tetragonal Al₃LiP₂S₂ (space group P4̄m2) was studied in a fit to the RPA's screening (on r²SCAN's bands), where its screening wave vector equals 1.21 Å⁻¹. Within rev-vdW-DF2, Na2N (space group Cmm2) is found to have a mass density of 1.22 g/cm³, a signed distance to the hull of all other phases (positive above) of 86 meV/atom and a Fermi-level density of states of 0.53 per eV per atom. Within r2SCAN, β-FeP4 (space group C2/c) is found to have a ΔE_f of -0.35 eV/atom. Within r2SCAN, orthorhombic SrLu₂O₄ (strontium lutetium oxide) (space group Cmcm) is found to have a mass density of 8.45 g/cm³, a signed distance to the hull of all other phases (positive above) of 33 meV/atom and a cohesive energy per atom of 6.72 eV/atom. The (001) surface plane of tetragonal Pa₂ThTe₂ (space group I4/mmm) was studied in r²SCAN+rVV10, where its surface energy γ equals 1.02 J m⁻². rhombohedral Ge₂TeSe (space group R3̄m) was studied in G0W0 from r²SCAN, where its electron complexity factor (G0W0) equals 2, its electron effective mass m* from single-shot GW along the axis of smallest mass equals 0.12 m_0, its assured electron complexity factor (G0W0) equals 1.5 and its assured electron density-of-states effective mass (G0W0) equals 0.19 m_0. rhombohedral Ti₇ZrCd₈O₂₄ (space group R3) was studied in r²SCANh (remark: without LO-TO splitting), where its maximum zone-center phonon frequency (no LO-TO splitting) equals 804 cm-1. tetragonal GaY₄Se₃ (space group I4/mmm) (spin-orbit: if heavy) was studied in r2SCAN, where its ρ(300 K) for 8 nm × 8 nm wire (r2SCAN, SOC-corrected where applicable) equals 61.4 uOhm cm. tetragonal Fe₄V₂GeSi (space group P4/mmm) was studied in r²SCAN+DMFT at 600 K with a fixed double counting, paramagnetic, with an assumed rate for phonons (remark: with mostly assumed scattering), where its ρ(T = 600 K) calculated within DMFT equals 151 uOhm cm. rhombohedral GaSi₂P (space group R3m) was studied in r2SCAN, where its calculated band gap E_g equals 1.09 eV. Cs2ZnGeTe4 (space group C2/c) (temperature: 300) was studied in Boltzmann equation in r²SCAN+rVV10, where its direction-averaged lattice thermal conductivity κ_L at 300 K from dispersion-corrected r2SCAN equals 0.31 W/(m·K), its smallest eigenvalue of the κ_L tensor at 300 K (r2SCAN-BTE) equals 0.21 W/(m·K), its lattice thermal conductivity anisotropy ratio κ_max/κ_min at 300 K (BTE, r2SCAN) equals 1.80, its average phonon linewidth-to-frequency ratio at 300 K from the Boltzmann transport equation with r2SCAN equals 4.53 % and its proportion of κ_L due to wave-like phonon tunnelling at 300 K (Boltzmann equation, r2SCAN) equals 41.29 %. Within r²SCAN+rVV10, the (100) surface of MgIn6As4Se4 (space group F-43m) (remark: may be polar) is found to have a surface energy γ of 0.83 J m⁻².